Computed values

r²SCAN gives AgCuAl2S4 in I-4 (temperature: 300) a lattice thermal conductivity along the most conductive direction at room temperature (BTE, r2SCAN) of 2.09 W/mK, a direction-averaged phonon thermal conductivity of the isotopically pure crystal at room temperature from the Boltzmann transport equation with r2SCAN of 1.99 W/mK, a four-phonon contribution to the total scattering rate of heat-carrying phonons at room temperature (BTE, r2SCAN) of 22.9 %, a mean free path above which phonons carry half of the heat at room temperature (Boltzmann transport, r²SCAN) of 57.4 nm, a κph,a (300 K, r2SCAN BTE) of 2.09 W/mK and a lattice thermal conductivity along the b axis at room temperature (BTE, r2SCAN) of 2.09 W/mK.

Boltzmann equation in r2SCAN+rVV10 gives Mg2Ga2S5 in P-3m1 a fractional contribution of intermode tunnelling to κph at room temperature from the phonon Boltzmann equation in r2SCAN of 1.84 %, a lattice thermal conductivity anisotropy ratio κ_max/κ_min at room temperature (BTE, r2SCAN) of 9.48, a κ_lat along the lowest-conductivity axis (T = 300 K, BTE, r²SCAN) of 1.49 W/mK, a mean fractional phonon linewidth at room temperature from r²SCAN Boltzmann transport calculations of 1.35 % and a mean phonon thermal conductivity κph at room temperature calculated using r2SCAN with van der Waals corrections of 9.91 W/mK.

r²SCAN predicts that Ba3InN in C2/m (remark: without scattering by electrons or spins; metallic, and in good metals electrons carry most of the heat; the lattice part leaves out scattering by electrons, so may be too high) has a κph,a (300 K, r2SCAN BTE) of 0.61 W/mK, a lattice thermal conductivity along the b axis at room temperature (BTE, r2SCAN) of 0.65 W/mK, a κL along c at room temperature (r2SCAN-BTE) of 2.17 W/mK, a direction-averaged phonon thermal conductivity of the isotopically pure crystal at room temperature from the Boltzmann transport equation with r2SCAN of 1.14 W/mK and a lattice thermal conductivity along the most conductive direction at room temperature (BTE, r2SCAN) of 2.17 W/mK.

r²SCAN predicts that B2 GdAl has a maximum magnetic moment on an individual atom of 7.28 Bohr magnetons, a volume magnetization μ0M of 0.00 T, an abs(P(EF)) of 0.00 % and an energy by which FM order is favored over the best competing order of -57 meV per magnetic atom.

r²SCAN predicts that Al5Sb3Te3 in Cm has an atomic volume of 30.7 Å3/atom.

r²SCAN predicts that HgGa4As4S in R3m has a κph,a (300 K, r2SCAN BTE) of 8.05 W/mK, a lattice thermal conductivity along the b axis at room temperature (BTE, r2SCAN) of 8.05 W/mK, a κL along c at room temperature (r2SCAN-BTE) of 1.90 W/mK, a mean free path above which phonons carry half of the heat at room temperature (Boltzmann transport, r²SCAN) of 26.2 nm, a direction-averaged phonon thermal conductivity of the isotopically pure crystal at room temperature from the Boltzmann transport equation with r2SCAN of 6.08 W/mK and a four-phonon contribution to the total scattering rate of heat-carrying phonons at room temperature (BTE, r2SCAN) of 19.0 %.

r²SCAN predicts that WNiB2 in Amm2 has an incompressibility of 312 GPa.

HSE06 gives ordered Mg0.5Zn0.5S in Pna21 a theoretical minimum direct band gap of 4.03 eV.

HSE06 predicts that CdAl4Sb4S in R3m has a net spin moment of 0.00 μ_B/atom.

r2SCAN+rVV10 predicts that the (110) surface of Sc3TlO in Pm-3m has an E_surf of 1.55 J/m^2.

a photovoltaic cell's simulation (drift-diffusion, with HSE06's gap and AMSET on r2SCAN's bands) predicts that Cd8Te7S in P-42m (light: sun, lifetime: 1, gap: HSE06, bands: semilocal) has a η_cell under solar irradiation of 17.5 %, a Voc under sunlight of 0.68 V, a Jsc/Pin under sunlight of 335 mA/W and a fill factor under solar illumination of 76 %.

r²SCAN predicts that HfSe2S in P-1 has a density of 6.60 g/cm³ and an E_coh per atom of 4.85 eV atom⁻¹.